DFT results

When AgClO4·H2O (Pbca) is calculated with r²SCAN+rVV10, the average Ag Bader charge is 0.79 e, the average H Bader charge is 0.64 e, the average Cl Bader charge is 3.27 e and the average O Bader charge is -1.07 e.

When K$_2$RhN$_2$ (potassium rhodium nitride) (P$\bar{3}$m1) is calculated with r2SCAN, the average K Bader charge is 0.78 e, the average Rh Bader charge is -0.26 e and the average N Bader charge is -0.65 e.

We ran r²SCAN+U on O$_{24}$P$_6$V$_5$W (P1) and found that its average V Bader charge is 1.90 e, its average W Bader charge is 2.97 e, its average P Bader charge is 3.90 e and its average O Bader charge is -1.49 e.

We ran r2SCAN on Rb$_7$Au$_5$O$_2$ (rubidium gold oxide) (Immm) and found that its average Rb Bader charge is 0.79 e, its average Au Bader charge is -0.61 e and its average O Bader charge is -1.24 e.

We ran r2SCAN on Zr3Pd2PtZn3 (P-62m) and found that its average Zr Bader charge is 1.66 e, its average Pd Bader charge is -1.62 e, its average Pt Bader charge is -1.50 e and its average Zn Bader charge is -0.08 e.

We ran r2SCAN on SrSnO$_3$ (strontium tin oxide) (P2$_1$/c) and found that its average Sr Bader charge is 1.61 e, its average Sn Bader charge is 2.51 e and its average O Bader charge is -1.37 e.

When Ni$_3$Au$_2$In$_2$ intermetallic (R$\bar{3}$m) is calculated with r2SCAN, the average Ni Bader charge is -0.09 e, the average Au Bader charge is -0.45 e and the average In Bader charge is 0.59 e.

When BaBi$_2$O$_6$ (barium bismuth oxide) (Fddd) is calculated with r2SCAN, the average Ba Bader charge is 1.71 e, the average Bi Bader charge is 2.57 e and the average O Bader charge is -1.14 e.

When CrNi$_2$Ir intermetallic (I$\bar{4}$m2) is calculated with r2SCAN, the average Cr Bader charge is 0.98 e, the average Ni Bader charge is -0.05 e and the average Ir Bader charge is -0.89 e.

We ran r2SCAN on Y$_2$RhSn intermetallic (P2$_1$/m) and found that its average Y Bader charge is 1.60 e, its average Rh Bader charge is -1.94 e and its average Sn Bader charge is -1.26 e.

We ran r2SCAN on Ba$_3$PdIn intermetallic (C2/m) and found that its average Ba Bader charge is 0.97 e, its average Pd Bader charge is -1.30 e and its average In Bader charge is -1.52 e.

When cubic N$_2$O$_4$ is calculated with r²SCAN+rVV10, the average N Bader charge is 0.76 e and the average O Bader charge is -0.38 e.

When Zr$_2$Ir$_3$Ga intermetallic (P6$_3$/mmc) is calculated with r2SCAN, the average Zr Bader charge is 1.68 e, the average Ir Bader charge is -1.27 e and the average Ga Bader charge is 0.44 e.

We ran r2SCAN on Y$_2$Mg$_3$Au$_4$ intermetallic (P$\bar{3}$m1) and found that its average Y Bader charge is 1.75 e, its average Mg Bader charge is 1.47 e and its average Au Bader charge is -1.98 e.

We ran r2SCAN on RbCr$_2$PaO$_8$ (rubidium chromium protactinium oxide) (C2/m) and found that its average Rb Bader charge is 0.91 e, its average Cr Bader charge is 2.12 e, its average Pa Bader charge is 3.05 e and its average O Bader charge is -1.02 e.

When CaCsO$_4$P (P2$_1$/m) is calculated with r2SCAN, the average Cs Bader charge is 0.89 e, the average Ca Bader charge is 1.63 e, the average P Bader charge is 3.84 e and the average O Bader charge is -1.59 e.